First-principles data

crystal; space group; case; functional; remark; result
pristine (110) facet of Ta; -; ordered monolayer of the phosphonic acid C6H6F9O3P (R-PO(OH)2 → RPO3H* + ½ H2, R = 1H,1H,2H,2H-perfluorohexyl), 2.61 molecules per nm², 1 per cell; optB88-vdW on rev-vdW-DF2 geometries; "not checked against measurements; noisy by about 0.05 eV"; substrate work function before coating 4.99 eV
the reaction SiH3SiH2* → SiH3* + SiH2* on Si-terminated Mo3Si(110) precovered with 5.9 O per nm²; -; 1.35 nm² cell; r2SCAN+rVV10//rev-vdW-DF2; "the same calculation in rev-vdW-DF2 missed its lab check on clean surfaces' barriers; the layer rearranges into a higher form than its reference, and a lower one may exist"; "reverse activation energy relative to the separately adsorbed products 0.81 eV; change in apparent activation energy relative to the clean surface, both measured from the gas phase 0.13 eV"
gaseous AlMeF2; -; name: difluoro(methyl)aluminium; G0W0@ωB97X-D3(BJ)//ωB97X-D3(BJ); not checked against measurements; "electron binding energy of occupied level 8, numbered downward from the highest with degenerate levels taken together 22.9 eV; electron binding energy of occupied level 9, numbered downward from the highest with degenerate levels taken together 36.3 eV"
clean Ge(001)-2×1; -; "reaction SnCl2(g) → SnCl2* (addition to dangling bonds; the Sn atom bridges the two sites) at neighbouring atoms of two dimers in one row (bare Ge and bare Ge), 2.56 nm² cell"; r2SCAN+rVV10; one of the step's bonds has already formed; ΔE_ZPE of adsorption, prior to reaction 0.03 eV
the gas-phase protolysis SiF(CH3)3 + HF → SiF2(CH3)2 + CH4; -; -; PBE0-D3(BJ)//ωB97X-D3(BJ); -; molar reaction enthalpy Δ_rH at T = 298 K -149.3 kJ/mol
B20 ruthenium monosilicide; -; Mn in an interstitial position, with the pure elements as reservoirs; r2SCAN with HSE06 band edges; "an unsure finite-size correction; a lower state may be missing; not checked against measurements"; "defect formation energy E^f for a mid-gap Fermi level 4.46 eV; energetically most favorable charge state, Fermi level halfway between VBM and CBM 2 e"
elementary step CH3CHCH2* → CH2CHCH2* + H* on the Cl-precovered (5.1 per nm²) Si-terminated IrSi(011) surface, axes b < a < c; -; 1.57 nm² cell; optB88-vdW//rev-vdW-DF2; "the same calculation in rev-vdW-DF2 missed its lab check on clean surfaces' barriers; the layer rearranges into a higher form than its reference, and a lower one may exist; any barrier to entering the layer is left out"; saddle-point energy with respect to the gaseous reactant -0.03 eV
indium monophosphide (InP); -; P-on-In antisite defect paired with an In vacancy defect, charge 0, spin 1/2, about Cs symmetry, nucleus: P with 3 In at 2.51 to 2.53 Å, 3.92 Å from the atom with the most spin, mean of 2 alike; DD-PBE0 on HSE06 geometries; a lower, rearranged state exists; net spin within the atom's Voronoi cell 0.029 electrons
otherwise clean Si(001)-2×1; -; reaction F* + H* → HF(g) (recombinative desorption) at the two atoms of one dimer (Si-F and Si-H), 2.36 nm² cell; RPBE//r2SCAN+rVV10; not checked against measurements; reaction energy ΔE_r to the isolated products 2.53 eV
reaction of H3PO4 with Ge(OH)3–OGe(OH)3 (model compound for GeO2) that cleaves the Ge–O linkage in aqueous solution; -; 2 further explicit waters, etchant at 1 mol/L, associative path; LC-ωPBE-D3(BJ)/SMD//B3LYP-D4; this method missed its lab check; ΔG of the product complex vs. separated reactants (25 °C) 7.6 kJ/mol
ScAl; Pm-3m; isolated 1.86 nm thick (100) slab, 11 atomic layers, both faces Al-terminated, 300 K, current along [010], by projection on atomic spheres; r2SCAN meta-GGA; -; "ballistic conductance projected onto layer 1 from the top (Al), normalised to the total 2.7 %; ballistic conductance projected onto layer 2 from the top (Sc), normalised to the total 17.1 %; ballistic conductance projected onto layer 3 from the top (Al), normalised to the total 1.6 %; ballistic conductance projected onto layer 4 from the top (Sc), normalised to the total 17.0 %; ballistic conductance projected onto layer 5 from the top (Al), normalised to the total 1.7 %; ballistic conductance projected onto layer 6 from the top (Sc), normalised to the total 19.8 %"
atomic helium (one atom) on free-standing pristine ML 1H-MoTe2; -; -; transition-state theory on HSE06-D3(BJ) on r2SCAN+rVV10 geometries; "not checked against measurements; rough, by a factor of ten or more; no tunnelling"; "log10 of the permeation rate per pore in s⁻¹ from the gas at 1 bar and 25 °C -57.2; log10 of the permeation rate per pore in s⁻¹ from the gas at 1 bar and 400 °C -21.5"
rutile tin(IV) oxide; -; In-on-Sn substitution paired with an In-on-Sn substitution, charge -1, spin 1/2, about Cs symmetry, nucleus: Sn with 6 O at 2.05 to 2.08 Å, 4.76 Å from the atom with the most spin, mean of 2 alike; DD-PBE0 on HSE06 geometries; -; net spin within the atom's Voronoi cell 0.000 electrons
Pd solute at the Σ13 (431)/[-111] symmetrical tilt grain boundary of fcc Cu; -; one solute atom per 0.98 nm²; r2SCAN meta-GGA; only its sign was checked against measurements; "change in ideal work of separation per segregant atom, Rice-Wang thermodynamic model, segregant at its most favourable site on either fracture surface (negative if embrittling) 0.20 eV; change in ideal work of separation per area, solute in its most stable free-surface site on either side 0.03 J/m^2"
Si nitride Si-N bond cleavage by H2F3⁻ (SiH(OH)2-NHSiH3 cluster, aqueous phase); -; 3 further explicit waters, etchant at 1 mol/L, associative path; ωB97M-V/C-PCM//B3LYP-D4; "this method missed its lab check; the change with temperature is unreliable; ωB97M-V's Si-N barriers are far below those from measured etch rates"; log10 of the Eyring rate constant per bond (s⁻¹) at 80 °C and 1 M etchant 3.4
Si-Si bond oxidation step with ClO⁻(aq) for Si(OH)F-Si on a (100)-like edge of a ten-atom cage cluster cut from bulk Si and terminated with H; -; 3 further explicit waters, etchant at 1 mol/L, multistep oxidation; ωB97M-V/C-PCM//B3LYP-D4; "this method missed its lab check; rough, as its top isn't a saddle; only the oxidant's O transfer was searched, and its Cl transfer may be much faster"; "overall free-energy barrier ΔG‡ (25 °C, largest climb from the reactants or any earlier minimum) 22.8 kJ/mol; log10 of the Eyring rate constant per bond (s⁻¹) at 25 °C and 1 M etchant 8.8"